PBEsol+SOC gives TaMnNi3Rh3 (space group Amm2) (remark: doubtful: it includes the strain energy of another functional's geometry) a ΔE_mix vs. P4/mmm TaMnRh6 and P4/mmm TaMnNi6 of 9.667 meV/atom.